According to transition-state theory on rev-vdW-DF2//r²SCAN+rVV10, H2O adsorbed on a full inhibitor layer of CF3COOH (bound by CF3COOH → C2O2F3* + ½ H2; 6.1 per nm²) on clean Cu(111) (cell footprint 1.48 nm²) (remark: r2SCAN+rVV10 missed its lab check on layers' densities and losses; includes a rearrangement of the surface) has an Arrhenius activation energy of molecular desorption at 250 °C of 0.61 eV, a log10[k_des,mol (s⁻¹)] at 150 °C of 9.5, a log10[k_des,mol (s⁻¹)] at 250 °C of 10.9, a log10[k_des,mol (s⁻¹)] at 350 °C of 11.9 and a log10[k_des,mol (s⁻¹)] at 450 °C of 12.5.

According to HSE06-D3(BJ)//r²SCAN+rVV10, HfCl4 adsorbed on hydroxylated rutile SnO2(110), with 4.7 terminal OH and 4.7 bridging OH per nm² (1.29 nm² cell) (remark: not checked against measurements; sensitive to the slab's thickness) has an energy of molecular adsorption, with negative values meaning bound of -2.13 eV.